Q: What does DFT (r2SCAN) give for Mg3(AsO4)2 (P21/c)?
A: The highest polar longitudinal frequency is 951 cm-1.

Q: What does r2SCAN and r2SCAN+rVV10 give for the silver magnesium indium selenide AgMg2InSe4 (Cm)?
A: The highest polar longitudinal frequency is 330 cm-1.

Task: estimate the r2SCAN and r2SCAN+rVV10 result for Ca2MgSb2 (Cmc21).
Answer: highest polar longitudinal frequency 290 cm-1

Q: What does DFT (r2SCAN) give for stannite-type CuZn2InS4?
A: The highest polar longitudinal frequency is 352 cm-1.

Task: estimate the r2SCAN+U and HSE06 result for Mg(VO)2(PO4)2 (P21/c).
Answer: highest polar longitudinal frequency 1214 cm-1

Q: What does DFT (r2SCAN) give for Zn2TeS (Cm)?
A: The highest polar longitudinal frequency is 321 cm-1.

Q: What does PBEsol+U give for SrCu2O3 (Cmmm)?
A: The highest polar longitudinal frequency is 655 cm-1.

Q: What does r2SCAN+U and HSE06 give for the strontium magnesium cobalt oxide Sr3MgCoO6 (C2/c)?
A: The highest polar longitudinal frequency is 639 cm-1.

Task: estimate the DFT (r2SCAN) result for double perovskite Sr2ScSbO6 (P2_1/c).
Answer: highest polar longitudinal frequency 757 cm-1

Task: estimate the DFT (r2SCAN) result for Ba2Ti4O9F2 (C2/m).
Answer: highest polar longitudinal frequency 910 cm-1

Task: estimate the r2SCAN+U and HSE06 result for MgNiF5 (C2/c).
Answer: highest polar longitudinal frequency 763 cm-1

Q: What does DFT (r2SCAN) give for the tin iridium selenide SnIrSe (P2_1/c)?
A: The highest polar longitudinal frequency is 258 cm-1.

Experimentally, CaF2 (fluorite, Fm-3m) has a zone-centre LO phonon of 475 cm⁻¹ (298 K).
Task: estimate the DFT (r2SCAN) result for orthorhombic CaF2.
Answer: highest polar longitudinal frequency 511 cm-1

Task: estimate the r2SCAN and r2SCAN+rVV10 result for C12H6N4O2Zn (Pc).
Answer: highest polar longitudinal frequency 3192 cm-1

Task: estimate the r2SCAN and r2SCAN+rVV10 result for SrAg2SnSe4 (I222).
Answer: highest polar longitudinal frequency 251 cm-1

Q: What does r2SCAN+U and HSE06 give for Ca3Fe2Ge3O12 (Ia-3d)?
A: The highest polar longitudinal frequency is 800 cm-1.

Task: estimate the r2SCAN+U and HSE06 result for the calcium manganese oxide CaMnO2 (R-3m).
Answer: highest polar longitudinal frequency 571 cm-1

Task: estimate the DFT (r2SCAN) result for AgSO3F (P2_1).
Answer: highest polar longitudinal frequency 1328 cm-1

Q: What does r2SCAN and r2SCAN+rVV10 give for the barium chloride BaCl2 (P-62m)?
A: The highest polar longitudinal frequency is 231 cm-1.

Task: estimate the DFT (r2SCAN) result for SrCaPb intermetallic (Pnma).
Answer: highest polar longitudinal frequency 176 cm-1

Task: estimate the DFT (r2SCAN) result for jeppeite (K2Ti6O13) (C2/m).
Answer: highest polar longitudinal frequency 955 cm-1

Task: estimate the r2SCAN+U and HSE06 result for the vanadium oxide VO2 (P1).
Answer: highest polar longitudinal frequency 859 cm-1

Task: estimate the DFT (r2SCAN) result for PbAs2O6 (P-31m).
Answer: highest polar longitudinal frequency 756 cm-1

Q: What does r2SCAN and r2SCAN+rVV10 give for Hf2TeS6 (C2/m)?
A: The highest polar longitudinal frequency is 329 cm-1.